Ni [#225], unsupported (110) film with a thickness of 1.1 nm, made, thickness of 9 atomic planes by r2SCAN on rescaled PBEsol geometries => largest atomic magnetic moment 0.87 μB, lowest atomic magnetic moment (negative if opposed to the largest) 0.68 μB, net sum of the atomic magnetic moments (per 9-atom cell) 6.81 μB
W₂N [#141], isolated [110] wire in vacuum, 0.48 nm in diameter,, modeled as a periodic W₆N₃ cell of 9 atoms by r2SCAN (remark: partly reconstructed from the ideal cut; magnetic here, unlike the bulk, perhaps spuriously; functionals differ widely on its moments; another spin state competes) => largest atomic magnetic moment 0.18 μB, lowest atomic magnetic moment (negative if opposed to the largest) -0.10 μB, net sum of the atomic magnetic moments (per 9-atom cell) 0.00 μB
substitutional Ru at the Σ5(310)[001] symmetric tilt grain boundary in fcc Cu, GB area per Ru atom 0.20 nm², pulled perpendicular to the GB at 0 K with Poisson contraction suppressed, GBs spaced 12 Å apart in a 40-site bicrystal of minimum transverse size 3.6 Å by r2SCAN => largest atomic magnetic moment (at the highest normal stress) 1.9 μB
TaC [Fm-3m], free-standing 1.27 nm diameter [110] nanowire, 36 atoms per repeat, as Ta18C18 by RPBE on rescaled r2SCAN geometries (remark: functionals differ widely on its moments; its moments gain little, and may vanish with more k-points; another spin state competes) => largest atomic magnetic moment 0.00 μB
IrSi [#62], brittle cleavage parallel to the (001) crystallographic plane, MnP prototype, lattice parameters b < a < c, cut across a 0.79 Å interplanar gap, each side ending in Si by r2SCAN (remark: r2SCAN probably overstates the clean faces' magnetism) => largest atomic magnetic moment (at a rigid opening of 3.6 Å) 0.13 μB, largest atomic magnetic moment (rigidly separated, far apart) 0.13 μB
Os2Al3 [I4/mmm], free-standing 0.75 nm diameter [100] nanowire, 10 atoms per repeat, as Al6Os4 by PBEsol on rescaled r2SCAN geometries (remark: functionals differ widely on its moments) => largest atomic magnetic moment 0.10 μB, lowest atomic magnetic moment (negative if opposed to the largest) -0.04 μB, net sum of the atomic magnetic moments (per 10-atom cell) 0.13 μB
TiSi₂ [#63], isolated [001] wire in vacuum, 0.45 nm in diameter,, modeled as a periodic TiSi₃ cell of 4 atoms by r2SCAN (remark: partly reconstructed from the ideal cut; magnetic here, unlike the bulk, perhaps spuriously) => largest atomic magnetic moment 1.48 μB, lowest atomic magnetic moment (negative if opposed to the largest) -0.06 μB, net sum of the atomic magnetic moments (per 4-atom cell) 1.40 μB
Ru [#194], cleavage fracture on a (0001) plane decorated with Co_Ru substitutional defects, Co areal density 3.95 nm⁻², i.e. 1 per 4 in-plane primitive cells, uncharged cell, interlayer spacing 2.13 Å at the cut by r2SCAN => largest atomic magnetic moment (at a rigid opening of 0.25 Å) 1.68 μB, largest atomic magnetic moment (at a rigid opening of 0.45 Å) 1.81 μB, largest atomic magnetic moment (at a rigid opening of 0.53 Å) 1.85 μB, largest atomic magnetic moment (at a rigid opening of 0.65 Å) 1.89 μB, largest atomic magnetic moment (at a rigid opening of 0.9 Å) 1.94 μB, largest atomic magnetic moment (at a rigid opening of 1.4 Å) 1.97 μB
Nb₃Al [#223], isolated [111] wire in vacuum, 0.77 nm in diameter,, modeled as a periodic Al₆Nb₁₈ cell of 24 atoms by PBEsol on rescaled r2SCAN geometries (remark: functionals differ widely on its moments) => largest atomic magnetic moment 0.00 μB
Al₂Sc [#227], isolated [110] wire in vacuum, 0.46 nm in diameter,, modeled as a periodic Al₃Sc₂ cell of 5 atoms by r2SCAN (remark: magnetic here, unlike the bulk, perhaps spuriously; a lower magnetic state may have been missed) => largest atomic magnetic moment 0.39 μB, lowest atomic magnetic moment (negative if opposed to the largest) -0.09 μB, net sum of the atomic magnetic moments (per 5-atom cell) 0.34 μB
AlN [#186], cleavage fracture on a (101̄0) plane decorated with Se_N substitutional defects, WZ phase, Se coverage of the plane 1.62 nm⁻² = 1 per 4 primitive surface cells, cell charge q = 0, interlayer distance at the cut 1.79 Å, both surfaces Al–N terminated by r2SCAN => largest atomic magnetic moment (rigidly separated, far apart) 0.05 μB
Co [#194], brittle cleavage parallel to the (112̄0) crystallographic plane, interlayer spacing 1.23 Å at the cleavage plane by PBEsol => largest atomic magnetic moment (at a rigid opening of 1.05 Å) 1.87 μB, largest atomic magnetic moment (at a rigid opening of 1.4 Å) 1.90 μB, largest atomic magnetic moment (at a rigid opening of 1.9 Å) 1.93 μB, largest atomic magnetic moment (at a rigid opening of 2.6 Å) 1.94 μB, largest atomic magnetic moment (at a rigid opening of 3.6 Å) 1.93 μB, largest atomic magnetic moment (rigidly separated, far apart) 1.92 μB
OsSi [#221], isolated [100] wire in vacuum, 0.81 nm in diameter,, modeled as a periodic Os₆Si₆ cell of 12 atoms by PBEsol on rescaled r2SCAN geometries (remark: functionals differ widely on its moments; its moments gain little, and may vanish with more k-points) => largest atomic magnetic moment 0.00 μB
CoSi [P213], free-standing 0.76 nm thick (111) film, 12 atomic layers, unlike faces with the top one Co-terminated and cut 0.71 Å above the next Si layer, with 3 Cl atoms/nm² adsorbed in an ordered layer on the top face by PBEsol on rescaled r2SCAN geometries (remark: functionals differ widely on its moments) => largest atomic magnetic moment 0.52 μB, lowest atomic magnetic moment (negative if opposed to the largest) -0.07 μB, net sum of the atomic magnetic moments (per 25-atom cell) 2.74 μB